Simulation summary

At the GGA-PBEsol level, orthorhombic HfTi₃N₂ (Amm2, no. 38) (uniaxial ε_[010] = +1%, ε_⊥ = 0) shows a mean nearest-neighbor separation of 2.093 angstrom, a min. N–1NN distance of 2.071 angstrom and a largest N–ligand distance in the first coordination shell of 2.192 angstrom. At the GGA-PBEsol level, rhombohedral NiCu (R3̄m, no. 166) (with the lattice vectors of IrCu) shows a mean nearest-neighbor separation of 2.617 angstrom and a mean Ni-site bond distance (CN = 12) of 2.639 angstrom. According to GGA-PBEsol, rutile VO2 (P42/mnm) (+1.6% biaxial strain in the (100) plane, other dimensions held) has a mean nearest-neighbor separation of 1.923 angstrom, a min. O–1NN distance of 1.923 angstrom and a largest O–ligand distance in the first coordination shell of 1.945 angstrom. At the GGA-PBE level, VRuO4 (Cmmm) (+2% biaxial strain in the (001) plane, other dimensions held) shows a mean nearest-neighbor separation of 1.948 angstrom, a min. V–1NN distance of 1.924 angstrom and a largest V–ligand distance in the first coordination shell of 1.950 angstrom. At the GGA-PBE level, monoclinic HfTi₃O₈ (Cm, no. 8) (-2.25% biaxial strain parallel to (001), zero out-of-plane strain) shows a mean nearest-neighbor separation of 1.847 angstrom, a min. Ti–1NN distance of 1.744 angstrom and a largest Ti–ligand distance in the first coordination shell of 1.962 angstrom. At the GGA-PBEsol level, trigonal Mn₂NiO₃ (P3̄m1, no. 164) (uniaxial ε_[0001] = -2.4%, ε_⊥ = 0) shows a mean nearest-neighbor separation of 2.091 angstrom, a min. O–1NN distance of 2.064 angstrom and a largest O–ligand distance in the first coordination shell of 2.169 angstrom. At the GGA-PBEsol level, perovskite-type rubidium niobate (Amm2, no. 38) (remark: doubtful) shows a mean nearest-neighbor separation of 2.081 angstrom and a min. O–1NN distance of 1.868 angstrom. According to GGA-PBEsol, orthorhombic PbZn₂Se₃ (Immm, no. 71) (with the lattice vectors of HgZn₂Se₃) has a mean nearest-neighbor separation of 2.607 angstrom and a mean Pb-site bond distance (CN = 6) of 2.837 angstrom. According to GGA-PBE, rhombohedral Ti₅SiN₈ (R3̄m, no. 166) (with the lattice vectors of Ge₅SiN₈) has a mean nearest-neighbor separation of 1.917 angstrom and a Ti-site bond distance averaged over the first neighbor shell of 1.982 angstrom. According to GGA-PBEsol, tetragonal LaNbO₄ (lanthanum orthoniobate) (P4̄m2, no. 115) (with the lattice vectors of YNbO₄) has a mean nearest-neighbor separation of 2.129 angstrom and a mean La-site bond distance (CN = 4) of 2.267 angstrom. At the GGA-PBEsol level, a sheet of CoCl2 (+1.5% uniaxial strain along a shortest lattice vector) shows a mean nearest-neighbor separation of 2.374 angstrom, a z_max − z_min of the atomic positions of 2.665 angstrom, a min. Co–1NN distance of 2.374 angstrom, a largest Co–ligand distance in the first coordination shell of 2.390 angstrom and an in-plane transverse strain of -1.427 %. At the GGA-PBEsol level, tetragonal KFe₂BiAs (I4mm, no. 107) (+2.25% biaxial strain parallel to (100), zero out-of-plane strain) shows a mean nearest-neighbor separation of 2.621 angstrom, a min. Fe–1NN distance of 2.373 angstrom and a largest Fe–ligand distance in the first coordination shell of 2.689 angstrom.